First-principles data

Q: What does DFT-PBEsol give for Ga3RuNi2 (P-3m1) (remark: doubtful: the cell and its end members may not have kept one structure)?
A: The energy of mixing from RuGa and NiGa in the Pm-3m structure is 17.80 meV/atom.